With transition-state theory on rev-vdW-DF2//r2SCAN+rVV10, we obtain for the reaction Ru(tmm)(CO)3 → Ru(tmm)(CO)2* + CO (Ru(tmm)(CO)3 = tricarbonyl(trimethylenemethane)ruthenium) at a full inhibitor layer of aniline (bound by aniline → C6H6N* + H*; 2.7 per nm²) on bare amorphous Al2O3 (1.11 nm² cell, gas at 10 Pa) (remark: not checked against measurements; an unconfirmed saddle; one patch of a glass that a learned potential made; with estimated vibrations) a lg(k/s⁻¹) for the reaction starting from the adsorbed state, 250 °C of -11.8.

With transition-state theory on rev-vdW-DF2//r2SCAN+rVV10, we obtain for the reaction Ru(tmm)(CO)3 → Ru(tmm)(CO)3* (between the inhibitors; Ru(tmm)(CO)3 = tricarbonyl(trimethylenemethane)ruthenium) at a full inhibitor layer of (tert-butyl)(dimethylamino)dimethylsilane (bound by SiMe2(tBu)(NMe2) → SiC8H20N* + ½ H2; 1.9 per nm²) on bare Ru(0001) surface (1.57 nm² surface unit cell, gas-phase pressure of 10 Pa) (remark: not checked against measurements; from a constrained structure, not a true saddle; the inhibitors move aside, over an unknown barrier; the top may be a constrained point on the way into the layer; with estimated vibrations) a lg(k/s⁻¹) for the reaction starting from the adsorbed state, 250 °C of -4.1.

Calculations on the reaction MoO2Cl2 → MoO2Cl* + Cl* on aminated m-HfO2(001) with 3.8 bridging NH2/nm² and 3.8 bridging OH/nm² (1.06 nm² surface unit cell, gas-phase pressure of 10 Pa) with transition-state theory on rev-vdW-DF2//r2SCAN+rVV10 (remark: this method missed its lab check on sticking probabilities; a lower path may exist; the slab has a lower form) yield a lg(k/s⁻¹) for the reaction starting from the adsorbed state, 250 °C of 6.0.

With transition-state theory on rev-vdW-DF2//r2SCAN+rVV10, we obtain for the reaction Mo(cht)(CO)3 → C10H7MoO3* + H* (by C-H scission, on the surface's metal atoms; Mo(cht)(CO)3 = tricarbonyl(cycloheptatriene)molybdenum) at a full inhibitor layer of trimethoxy(propyl)silane (bound by Si(nPr)(OMe)3 → SiC5H13O2* + CH3O*; 1.7 per nm²), less one molecule per cell, on pristine (100) surface of TiN (1.78 nm² surface unit cell, gas-phase pressure of 10 Pa) (remark: not checked against measurements; from a constrained structure, not a true saddle; with estimated vibrations) a lg(k/s⁻¹) for the reaction starting from the adsorbed state, 250 °C of -2.8.

Calculations on the reaction SiH3(NiPr2) → SiH3* + NiPr2* (SiH3(NiPr2) = (diisopropylamino)silane) at a full inhibitor layer of aniline (bound by aniline → C6H6N* + ½ H2; 2.7 per nm²) on bare W(110) surface (1.48 nm² surface unit cell, gas-phase pressure of 10 Pa) with transition-state theory on rev-vdW-DF2//r2SCAN+rVV10 (remark: not checked against measurements; from a constrained structure, not a true saddle; the inhibitors move aside, over an unknown barrier; with estimated vibrations) yield a lg(k/s⁻¹) for the reaction starting from the adsorbed state, 250 °C of -18.1.

Calculations on the reaction MoCl5 → MoCl4* + Cl* (opening one of the surface's Si-O bonds) on OCH3-covered SiO2(101) in the α-cristobalite phase with an areal density of 4.9 OCH3/nm² (1.63 nm² surface unit cell, gas-phase pressure of 10 Pa) with transition-state theory on rev-vdW-DF2//r2SCAN+rVV10 (remark: this method missed its lab check on sticking probabilities; a lower path may exist; with estimated vibrations) yield a lg(k/s⁻¹) for the reaction starting from the adsorbed state, 250 °C of -16.5.

With transition-state theory on rev-vdW-DF2//r2SCAN+rVV10, we obtain for the reaction [C5H7N2]* + Ru(tmm)(CO)3 → [C5H7N2]Ru(tmm)(CO)2* + CO (Ru(tmm)(CO)3 = tricarbonyl(trimethylenemethane)ruthenium) at a full inhibitor layer of 1,3-dimethylimidazol-2-ylidene (bound by IMe → C5H7N2* + ½ H2; 3.4 per nm²) on bare Cu(111) (1.48 nm² cell, gas at 10 Pa) (remark: not checked against measurements; from a constrained structure, not a true saddle; with estimated vibrations) a lg(k/s⁻¹) for the reaction starting from the adsorbed state, 250 °C of -27.0.